Simulation summary

With r²SCAN, we obtain for the (Cu<sub>i</sub>–Sc<sub>Hf</sub>) defect complex in monoclinic HfO<sub>2</sub> a binding energy (positive if they attract) (Sc_Hf(-1) + Cu_i(+3) → Sc_Hf–Cu_i(+2)) of 1.15 eV, a binding energy (positive if they attract) (Sc_Hf(-1) + Cu_i(+2) → Sc_Hf–Cu_i(+1)) of 0.87 eV, a binding energy (positive if they attract) (Sc_Hf(-1) + Cu_i(+1) → Sc_Hf–Cu_i(0)) of 0.48 eV and a binding energy (positive if they attract) (Sc_Hf(-1) + Cu_i(-1) → Sc_Hf–Cu_i(-2)) of 0.13 eV.